Calculated properties

compound  space group  case  functional  remark  formation energy [eV/atom]  experiment
Zn5Se2Te3  Imm2  -  r²SCAN+D4+SOC  doubtful: it includes the strain energy of another functional's geometry  -0.6  -
hexagonal TaWS2Te2  P-6m2  -  rev-vdW-DF2  doubtful: it includes the strain energy of another functional's geometry  -0.6  -
rhombohedral Hf2PSe  R3m  -  rSCAN  doubtful: it includes the strain energy of another functional's geometry  -1.3  -
monoclinic WMoSTeSe2  Cm  -  r²SCAN+D3(BJ)  -  -0.6  -
HfTiIr4Zn2  I-4m2  -  AM05  doubtful: it includes the strain energy of another functional's geometry  -0.6  -
monoclinic platinum triiodide (PtI3)  C2/c  -  r2SCAN  -  -0.4  PtI3 (phase not stated): formation enthalpy = -36.4 kJ/mol (298 K)
monoclinic zinc molybdate (ZnMoO4)  C2/m  -  HSE06  -  -1.8  ZnMoO4 (P-1): formation enthalpy = -1139.7 kJ/mol, or -1.9687 eV/atom
orthorhombic calcium indate (CaIn2O4)  Cmcm  -  r²SCAN+rVV10  doubtful: it includes the strain energy of another functional's geometry  -2.3  -
rhombohedral Co2AgCu  R3m  -  vdW-DF-cx  doubtful: it includes the strain energy of another functional's geometry  0.2  -
tetragonal Mn2FeB2  P4/mbm  -  TM  doubtful: it includes the strain energy of another functional's geometry  -0.5  -
TaOsSb  F-43m  -  LDA  doubtful: it includes the strain energy of another functional's geometry  -0.2  -
tetragonal YFePdSi2  I-4m2  -  TM  doubtful: it includes the strain energy of another functional's geometry  -0.8  -
tetragonal Hf2TiGa2  P4/mbm  -  HSE06  doubtful: it includes the strain energy of another functional's geometry  -0.5  -
MgSnO2  Pmm2  sheet, 1 layer  r²SCAN+rVV10  -  -1.9  -
rhombohedral In4BiSb3S8  R-3m  -  r2SCAN  -  -0.5  -
orthorhombic perovskite YGaO3  -  -  MACE-MPA-0+D3(BJ) (machine-learned potential)  -  -3.0  -
rhombohedral InSbSnS  R3m  -  optB86b-vdW  doubtful: it includes the strain energy of another functional's geometry  -0.2  -
orthorhombic Sc2Co3RhSn2  Fmmm  -  MACE-MPA-0 (machine-learned potential)  -  -0.4  -
triclinic KRb3Al4As4O2  P1  -  SevenNet-0+D3(BJ) (machine-learned potential)  -  -1.1  -
monoclinic In2Al4Te5Se  Cm  -  LDA  doubtful: it includes the strain energy of another functional's geometry  -0.4  -
Fe4Ir7Ni  P-3m1  -  PET-OMat-S (machine-learned potential)  -  0.0  -
FeIr2  C2/m  -  HSE06  not the ground state; doubtful: it includes the strain energy of another functional's geometry  -0.1  -
monoclinic Ba4SrAu  P21/m  -  MACE-MPA-0 (machine-learned potential)  -  -0.2  -
cubic sodium superoxide (NaO2)  Pa-3  -  rVV10  doubtful: it includes the strain energy of another functional's geometry  -0.9  NaO2 (Fm-3m): formation enthalpy = -259.8 kJ/mol (298 K)
hexagonal Nb4B7C  P-6m2  -  PET-OMAD-S (machine-learned potential)  -  -0.5  -
orthorhombic InGaSe2  Imm2  2D form, 1-layer  LDA  doubtful: it includes the strain energy of another functional's geometry  -0.5  -
hexagonal Sc6RuGa2  P-62m  -  PET-OMat-S (machine-learned potential)  -  -0.4  -
orthorhombic Mg2CdZn2Se5  Imm2  -  r²SCAN+D3(BJ)  doubtful: it includes the strain energy of another functional's geometry  -1.0  -
monoclinic Ca3EuBi2Sb4  Cm  -  r2SCAN  doubtful: it includes the strain energy of another functional's geometry  -0.8  -
orthorhombic MgCuSiO4  Imma  -  PBEsol  -  -2.1  -
monoclinic HfTaSnSe6  Cm  2D form, 1-layer  r²SCAN+D3(BJ)-ATM+SOC  doubtful: it includes the strain energy of another functional's geometry  -0.9  -
orthorhombic Be2HgZnSeTe3  Pmm2  -  HSE06  -  -0.5  -